Computed values

formula & space group & method & remark & result & experiment \\
\hline
Mg5Zn2NiTe8 & Imm2 & DFT (r2SCAN) & - & largest atomic moment 1.39 μB; magnetisation 0.00 T; lead of parallel spins over the best other order -23 meV per magnetic atom & - \\
Fe9F31 & P1 & hybrid DFT (HSE06) & - & largest atomic moment 4.13 μB; magnetisation 0.11 T; lead of parallel spins over the best other order -133 meV per magnetic atom & - \\
NiCoIr2O6 & Pmn21 & r2SCAN+U & - & largest atomic moment 2.61 μB; lead of parallel spins over the best other order -72 meV per magnetic atom & - \\
Mn(SO4)(OH) & C2/c & r2SCAN+U & - & largest atomic moment 3.36 μB; magnetisation 0.00 T; lead of parallel spins over the best other order -9 meV per magnetic atom & - \\
Y4B3 & Pmm2 & DFT (r2SCAN) & the magnetic order is undecided & largest atomic moment 0.45 μB; magnetisation 0.13 T; size of the spin polarisation at Fermi level 0.00 %; lead of parallel spins over the best other order 0.0 meV per magnetic atom & - \\
Ti3SiO6 & C2 & r2SCAN+U & - & largest atomic moment 0.85 μB; magnetisation 0.00 T & - \\
Zn3NiS5 & Cmc21 & r2SCAN+rVV10 & - & largest atomic moment 1.45 μB; lead of parallel spins over the best other order -24 meV per magnetic atom & - \\
Li3FeO4 & Pmn21 & r2SCAN+U & - & largest atomic moment 2.37 μB; magnetisation 0.00 T; lead of parallel spins over the best other order -2 meV per magnetic atom & - \\
Sc3Ge2 & Pmma & DFT (r2SCAN) & the magnetic order is undecided & largest atomic moment 0.06 μB; magnetisation 0.01 T; size of the spin polarisation at Fermi level 0.00 %; lead of parallel spins over the best other order 0.0 meV per magnetic atom & - \\
LuMgCo2 & Pmma & DFT (r2SCAN) & - & largest atomic moment 1.85 μB; magnetisation 0.52 T; size of the spin polarisation at Fermi level 9 %; lead of parallel spins over the best other order 7 meV per magnetic atom & - \\
YCo2Al2B & P4/mmm & DFT (r2SCAN) & the magnetic order is undecided & largest atomic moment 0.71 μB; magnetisation 0.18 T; size of the spin polarisation at Fermi level 23 %; lead of parallel spins over the best other order 0.0 meV per magnetic atom & - \\
VBi & Cmcm & r2SCAN+rVV10 & - & largest atomic moment 2.41 μB; magnetisation 0.00 T; size of the spin polarisation at Fermi level 0.00 %; lead of parallel spins over the best other order -191.1 meV per magnetic atom & - \\
GaCrO3 & C2/m & r2SCAN+U & - & largest atomic moment 2.45 μB; magnetisation 0.00 T; lead of parallel spins over the best other order -1.6 meV per magnetic atom & - \\
CoZn2In & P21 & DFT (r2SCAN) & the magnetic order is undecided & largest atomic moment 1.73 μB; magnetisation 0.28 T; size of the spin polarisation at Fermi level 16 %; lead of parallel spins over the best other order 0.0 meV per magnetic atom & - \\
CaAgCoF6 & C2/c & r2SCAN+U & the magnetic order is undecided & largest atomic moment 3.14 μB; magnetisation 0.00 T; lead of parallel spins over the best other order 0.0 meV per magnetic atom & - \\
NaFe4In2SbO12 & R3 & r2SCAN+U & - & largest atomic moment 4.00 μB; magnetisation 0.00 T; lead of parallel spins over the best other order -115 meV per magnetic atom & - \\
Co2InAlO6 & P-1 & r2SCAN+U & - & largest atomic moment 2.81 μB; magnetisation 0.00 T; lead of parallel spins over the best other order -60 meV per magnetic atom & - \\
Rh2FeSb & I4/mmm & DFT (r2SCAN) & - & largest atomic moment 3.21 μB; magnetisation 0.70 T; size of the spin polarisation at Fermi level 36 %; lead of parallel spins over the best other order 41 meV per magnetic atom & Rh2FeSb (phase not stated): saturation moment per atom 0.7 μB (77 K, in 7 kOe) \\
InMo3F12 & R-3 & DFT (r2SCAN) & the magnetic order is undecided & largest atomic moment 1.71 μB; magnetisation 0.15 T; lead of parallel spins over the best other order -27 meV per magnetic atom & - \\
LaMnHfO5 & C2 & r2SCAN+U & - & largest atomic moment 3.34 μB; magnetisation 0.00 T; lead of parallel spins over the best other order -5 meV per magnetic atom & - \\
CuZr2O5 & Cmmm & DFT (r2SCAN) & - & largest atomic moment 0.50 μB; magnetisation 0.00 T; lead of parallel spins over the best other order -103 meV per magnetic atom & - \\
FePdGa3 & P3m1 & DFT (r2SCAN) & - & largest atomic moment 2.37 μB; magnetisation 0.00 T; size of the spin polarisation at Fermi level 0.00 %; lead of parallel spins over the best other order -16 meV per magnetic atom & - \\
VSnAs2 & P3 & r2SCAN+rVV10 & - & largest atomic moment 1.62 μB; magnetisation 0.00 T; size of the spin polarisation at Fermi level 2 %; lead of parallel spins over the best other order -69 meV per magnetic atom & - \\
Mn2WO7 & P-1 & r2SCAN+U+rVV10 & the magnetic order is undecided & largest atomic moment 2.54 μB; magnetisation 0.09 T; lead of parallel spins over the best other order -16 meV per magnetic atom & - \\
CsCr3H10 & C2/m & DFT (r2SCAN) & - & largest atomic moment 2.08 μB; magnetisation 0.00 T; lead of parallel spins over the best other order -119 meV per magnetic atom & - \\
TlYbZnCl7 & P-1 & DFT (r2SCAN) & the magnetic order is undecided & largest atomic moment 0.82 μB; magnetisation 0.04 T; size of the spin polarisation at Fermi level 100 %; lead of parallel spins over the best other order 0.0 meV per magnetic atom & - \\
TiNbN2 & P63/mmc & DFT (r2SCAN) & the magnetic order is undecided & largest atomic moment 0.11 μB; magnetisation 0.05 T; size of the spin polarisation at Fermi level 2 %; lead of parallel spins over the best other order 0.8 meV per magnetic atom & - \\
TiNb2O5 & P-1 & r2SCAN+U & - & largest atomic moment 0.58 μB; magnetisation 0.00 T; lead of parallel spins over the best other order -2 meV per magnetic atom & - \\
TlFeO2 & P42/mnm & r2SCAN+U & - & largest atomic moment 3.66 μB; magnetisation 0.00 T; lead of parallel spins over the best other order -330 meV per magnetic atom & - \\
ScCr2Zn & Pmma & DFT (r2SCAN) & - & largest atomic moment 2.96 μB; magnetisation 0.00 T; size of the spin polarisation at Fermi level 0.00 % & - \\
Mn2CrSbS6 & C2/c & r2SCAN+rVV10 & the magnetic order is undecided & largest atomic moment 4.01 μB; magnetisation 0.40 T; size of the spin polarisation at Fermi level 22 %; lead of parallel spins over the best other order -3 meV per magnetic atom & - \\
NiTaN2 & R-3m & DFT (r2SCAN) & - & largest atomic moment 0.93 μB; size of the spin polarisation at Fermi level 98 % & - \\